First-principles data

Q: What does r2SCAN+rVV10 give for CaCl$_{6}$MgPb [P-31c]?
A: The energy separation between the two highest valence bands is 0.42 eV.

Q: What does r²SCAN give for Bi$_{7}$O$_{24}$Ti$_{6}$Y [P1]?
A: The energy separation between the two highest valence bands is 0.27 eV.